Computed values

ZrCl4 on the chlorinated monoclinic HfO2 (-111) surface (Cl: 2.3 terminal, 6.9 bridging per nm²), molecular adsorption, coverage 0.76 nm⁻² by r2SCAN+rVV10 → shortest Zr(adsorbate)-Cl(surface) bond length 2.84 angstrom, largest change in Zr–Cl bond distance upon adsorption 0.040 angstrom